SG4 predicts that Sr₄PdAu₇Sn₂Ge₆ (space group I4̄2m) (remark: doubtful: it includes the strain energy of another functional's geometry) has a ΔEf of -0.6 eV per atom. r2SCAN predicts that Ti2MoCo3Si3 (space group Amm2) has a ΔEf of -0.6 eV per atom. HSE06 predicts that CoPt₂Ni₉ (space group P3̄m1) has a ΔEf of -0.3 eV per atom. r2SCAN gives Rb2CaBr4 (space group C2/m) a ΔEf of -2.2 eV per atom.